DFT results

Calculations on ScRh2Ga3 (Cmcm) with r²SCAN yield a g(EF) of 0.37 per eV per atom. With r²SCAN, we obtain for Y4N2Se2S (C2/m) an occupation n_4d per Y atom of 1.6, a centre of gravity of the occupied Y 4d states with respect to the top of the valence band of -2.13 eV, an occupation n_2p per N atom of 4.1, a centre of gravity of the occupied N 2p states with respect to the top of the valence band of -1.21 eV, an occupation n_4p per Se atom of 4.8 and a centre of gravity of the occupied Se 4p states with respect to the top of the valence band of -1.92 eV. Calculations on hexagonal Ca2MnGa3 (P6_3/mmc, hexagonal) with r²SCAN yield a max. atomic-sphere spin moment ms of 3.78 μB and an energy by which the best altermagnetic configuration is favored over the best non-altermagnetic one of -39 meV per magnetic atom. With r2SCAN+rVV10, we obtain for orthorhombic Cu2SnTe3 (Fdd2, orthorhombic) a density of states at the Fermi level with spin-orbit coupling of 0.08 per eV per atom.